At the TPSS level, Zn₅Mg₃SSe₇ (Pm, No. 6) ((010) plane strained biaxially by +3%) shows an effective mass of electrons of 0.14 m0.

According to DFT-PBE, InSc₄B₂N₇ (Cm, No. 8) has an effective mass of electrons of 0.66 m0.

At the DFT (LDA) level, MgCdZn2O4 (P3m1) (-1% biaxial strain in the (0001) plane) (remark: doubtful: the gap is so narrow that the bands may be inverted) shows an effective mass of electrons of 0.11 m0.

According to DFT-PBE, Y4CdAs4S (R3m) (+2% uniaxial strain along [0001], other dimensions held) has an effective mass of electrons of 0.35 m0.

At the DFT-PBE level, Ti₂CaSr₂O₇ (I4mm, No. 107) (+1.5% axial strain in the [001] direction) shows an effective mass of electrons of 0.61 m0.

According to DFT-PBE, Zn2HfSnN4 (Pc) (at 4 GPa) has an effective mass of electrons of 0.21 m0.

At the DFT-PBEsol level, GaAlSc₂N₄ (P3m1, No. 156) shows an effective mass of electrons of 0.29 m0.

At the GLLB-SC level, λ-Ta₂O₅ (Pbam, No. 55) (under 10 GPa pressure) shows an effective mass of electrons of 0.70 m0.

According to DFT (r2SCAN), SnTiSr₂O₆ (Amm2, No. 38) has an effective mass of electrons of 0.59 m0.

According to DFT-PBEsol, HfZr₂Ba₃O₉ (P4/mmm, No. 123) has an effective mass of electrons of 0.49 m0.

At the DFT (r2SCAN) level, LuGa2AlO6 (R3) shows an effective mass of electrons of 0.34 m0.

According to DFT-PBEsol, ScGa3Al4N8 (Pm) has an effective mass of electrons of 0.27 m0.

At the SCAN level, AlSc₂Y₂N₅ (C2/m, No. 12) shows an effective mass of electrons of 0.30 m0.

According to DFT (LDA), MgSn₅O₆ (P4mm, No. 99) ((001) plane strained biaxially by +0.8%) has an effective mass of electrons of 0.33 m0.

At the DFT-PBE level, KCu2VSe4 (Ama2) (-3% biaxial strain in the (100) plane, other dimensions held) shows an effective mass of electrons of 2.53 m0.

At the DFT-PBE level, GeSiO4 (C2221) (+2% uniaxial strain along [001]) shows an effective mass of electrons of 0.53 m0.

According to r2SCAN+rVV10, SnCa₂GeF₈ (P4mm, No. 99) has an effective mass of electrons of 0.72 m0.

At the DFT-PBEsol level, Hf₂La₂O₅Se₂ (I4/mmm, No. 139) (under 4 GPa pressure) shows an effective mass of electrons of 0.54 m0.

At the DFT-PBE level, Cs2NaInCl6 (Fm-3m) (+1.6% biaxial strain in the (001) plane, other dimensions held) shows an effective mass of electrons of 0.44 m0.

At the DFT-PBEsol level, Ga₂CS (R3m, No. 160) shows an effective mass of electrons of 0.31 m0.

According to DFT-PBEsol, Si₂GeO₆ (C2, No. 5) ((001) plane strained biaxially by +2.4%) has an effective mass of electrons of 0.53 m0.

In the lab, Si3N4 (amorphous) shows an electron mass of 0.5 m_e (film, approximate value). At the GFN1-xTB (tight binding) level, cubic Si₃N₄ (ε_biax = +1.6% in the (110) plane, all other strains zero) shows an effective mass of electrons of 1.01 m0.

At the r2SCAN+rVV10 level, Mo₃WO₁₂ (Pm, No. 6) shows an effective mass of electrons of 0.95 m0.

At the DFT-PBE level, ZrGeO₄ (P4̄m2, No. 115) shows an effective mass of electrons of 0.26 m0.

At the GLLB-SC level, SnSi5C6 (P3m1) (-2.4% biaxial strain in the (0001) plane) shows an effective mass of electrons of 0.61 m0.

According to DFT (r2SCAN), Zr₂HfSr₃O₉ (P4/mmm, No. 123) (-1% axial strain in the [001] direction) has an effective mass of electrons of 0.52 m0.

At the DFT (r2SCAN) level, Hf₂AlLiO₆ (Pmm2, No. 25) shows an effective mass of electrons of 0.51 m0.

According to DFT-PBEsol, FeBi₂LaO₆ (R3, No. 146) (remark: doubtful) has an effective mass of electrons of 3.71 m0.

At the rev-vdW-DF2 level, Cd₂PCl (P4mm, No. 99) shows an effective mass of electrons of 0.24 m0.

At the DFT (r2SCAN) level, La2YAl3O9 (P4/mmm) (+0.75% biaxial strain in the (001) plane) shows an effective mass of electrons of 0.54 m0.

According to DFT (r2SCAN), NbPO₅ (C2/c, No. 15) has an effective mass of electrons of 0.90 m0.

According to DFT (LDA), tetragonal zircon VBiO₄ (+1.2% axial strain in the [110] direction) has an effective mass of electrons of 1.10 m0.